Computed values

1. MoTl3Li2F9 (P-3m1): r²SCAN+U electron density of states mass 8.2 m_e, effective density of conduction states at 300 K 5.9e+20 per cm³, distance to the next conduction band of its spin 2.26 eV, distance to the conduction bottom of the other spin 1.15 eV, hole mass 6.6 m_e, hole density of states mass 8.4 m_e